Simulation summary

HSE12 run on Ta2MoWIr6Co6 (space group Imm2) (remark: doubtful: the cells may be in different spin or electronic states, so their differences needn't come from the stated change) finished: mean density of states in a window of roughly ±0.4 eV centred on EF = 0.296 states/eV per atom
HISS run on NiSi2 (space group Fm-3m), Ag substituting for Si, 1 in 16 finished: mean density of states in a window of roughly ±0.4 eV centred on EF = 0.138 states/eV per atom